Computed values

Crystal & Space group & Case & Method & Closest cerium–phosphorus distance, charge state +1 [Å] & Magnitude of the Ce displacement from its lattice site for defect charge +1 [Å] & Closest cerium–phosphorus distance, charge state 0 [Å] & Magnitude of the Ce displacement from its lattice site for defect charge 0 [Å] \\
\hline
GaAl3P4 & P-43m & Ce_Al, atomically ordered alloy & DD-RSH-CAM & 2.63 & 0.07 & 2.72 & 0.08 \\